First-principles data

| Compound | System | Method | Remark | Result |
|---|---|---|---|---|
| amorphous HfO2 surface bearing 6.7 OH groups per nm² | dimethylbis(methylcyclopentadienyl)hafnium adsorbed on a full inhibitor layer of acetylacetone (enol) (bound by Hacac + OH* → C5H7O2* + H2O; 3.3 per nm²), 1.19 nm² surface unit cell | r²SCAN+rVV10 | not checked against measurements; one patch of a glass that a learned potential made | molecular ΔE_ads (negative for binding) -0.70 eV |
| bare TiN(100) | reaction C2H5S* + H2 → EtSH + H* at a full inhibitor layer of ethanethiol (bound by EtSH → C2H5S* + ½ H2; 5.0 per nm²), 1.78 nm² cell, gas at 10 Pa | transition-state theory on r²SCAN+rVV10 | this method missed its lab check on layers' densities and losses; from a constrained structure, not a true saddle; the loss may only thin the layer; with estimated vibrations | log10 of the net turnover frequency in s⁻¹ at 150 °C, neglecting competing reactions -11.7; log10 of the net turnover frequency in s⁻¹ at 250 °C, neglecting competing reactions -8.1; log10 of the net turnover frequency in s⁻¹ at 350 °C, neglecting competing reactions -5.6; log10 of the net turnover frequency in s⁻¹ at 450 °C, neglecting competing reactions -3.9 |
| (NH2 + H)/Si(100)-(2×1) (1 NH2 and 1 H per dimer, all NH2 on the same side of the row) | reaction N-H* + Hf(MeCp)2Me(OMe) → N-Hf(MeCp)2(OMe)* + CH4 (Hf(MeCp)2Me(OMe) = methoxo(methyl)bis(methylcyclopentadienyl)hafnium), 1.18 nm² periodic slab, gas held at 10 Pa | transition-state theory on r²SCAN+rVV10 | this method missed its lab check on sticking probabilities; crowded by its periodic images | Arrhenius parameter Ea for the rate constant from the adsorbed state at 250 °C 1.01 eV; log10 of the pre-exponential factor for the reaction from the adsorbed state in s⁻¹ at 250 °C 11.5; log10 of the first-order rate constant for reaction of the adsorbed species, in s⁻¹, at 250 °C 1.7 |
| clean Ru(0001) | reaction Ru(tmm)(CO)3 → Ru(tmm)(CO)2* + CO* (Ru(tmm)(CO)3 = tricarbonyl(trimethylenemethane)ruthenium) at a full inhibitor layer of phenol (bound by phenol → C6H5O* + ½ H2; 2.5 per nm²), 1.57 nm² surface unit cell | optB88-vdW//r²SCAN+rVV10 | not checked against measurements; the inhibitors move aside, over an unknown barrier; the top may be a constrained point on the way into the layer | ETS relative to the separated reactants 0.57 eV; inhibitor-induced shift in transition-state energy (inhibited minus uninhibited surface, each at its best site) 3.72 eV |
| clean Cu(111) | reaction HfCp(NMe2)3 → Hf(C5H5)(NMe2)2* + NMe2* (HfCp(NMe2)3 = (cyclopentadienyl)tris(dimethylamido)hafnium) at a full inhibitor layer of butanoic acid (bound by nPrCOOH → C4H7O2* + ½ H2; 6.1 per nm²), less one molecule per cell,, 1.48 nm² periodic slab, gas held at 10 Pa | transition-state theory on optB88-vdW//r²SCAN+rVV10 | not checked against measurements; a higher saddle may lie on the way; a surface atom is drawn up, over an unknown barrier; an unconfirmed saddle; with estimated vibrations | log10 of the first-order rate constant for reaction of the adsorbed species, in s⁻¹, at 250 °C -18.6 |
| 0.50 ML O/W(110) in the (2×1) phase (3-fold hollow sites) | reaction Hf(NMe2)4 → Hf(NMe2)3* + NMe2* (Hf(NMe2)4 = tetrakis(dimethylamido)hafnium) at a full inhibitor layer of aniline (bound by aniline → C6H6N* + ½ H2; 3.5 per nm²), 1.70 nm² surface unit cell | r²SCAN+rVV10 | not checked against measurements; from a constrained structure, not a true saddle; the inhibitors move aside, over an unknown barrier | ETS relative to the separated reactants 1.56 eV; activation energy from the adsorbed state 2.22 eV |
| amorphous SiO2 surface bearing 4.1 OH groups per nm² | reaction O-H* + Ru(EtCp)2 → O-Ru(EtCp)* + EtCpH (Ru(EtCp)2 = bis(ethylcyclopentadienyl)ruthenium) at a full inhibitor layer of 1,3-dimethylimidazol-2-ylidene (bound by IMe + H* → C5H9N2*; 0.7 per nm²), 1.45 nm² periodic slab, gas held at 10 Pa | transition-state theory on rev-vdW-DF2//r²SCAN+rVV10 | not checked against measurements; one patch of a glass that a learned potential made; the product can fall back, so it assumes a further step that takes 1 s; the slab has a lower form; with estimated vibrations | log10 of the net turnover frequency in s⁻¹ at 150 °C, neglecting competing reactions -17.8; log10 of the net turnover frequency in s⁻¹ at 250 °C, neglecting competing reactions -14.1; log10 of the net turnover frequency in s⁻¹ at 350 °C, neglecting competing reactions -12.2 |
| 0.50 ML O/Mo(110) in the (2×1) phase (3-fold hollow sites) | bis(ethylcyclopentadienyl)ruthenium adsorbed on a full inhibitor layer of (dimethylamino)trimethylsilane (bound by SiMe3(NMe2) → SiC3H9* + C2H6N*; 1.1 per nm²), less one molecule per cell,, 1.82 nm² surface unit cell | r²SCAN+rVV10 | not checked against measurements | molecular ΔE_ads (negative for binding) -1.12 eV |
| clean Co(0001) | reaction Ru(tmm)(CO)3 → Ru(tmm)(CO)2* + CO* (Ru(tmm)(CO)3 = tricarbonyl(trimethylenemethane)ruthenium) at a full inhibitor layer of ethanol (bound by EtOH → C2H5O* + ½ H2; 5.4 per nm²), less one molecule per cell,, 1.47 nm² periodic slab, gas held at 10 Pa | transition-state theory on optB88-vdW//r²SCAN+rVV10 | not checked against measurements; from a constrained structure, not a true saddle; the reference layer relaxed to a lower form; the top may be a constrained point on the way into the layer; with estimated vibrations | log10 of the first-order rate constant for reaction of the adsorbed species, in s⁻¹, at 250 °C 2.3 |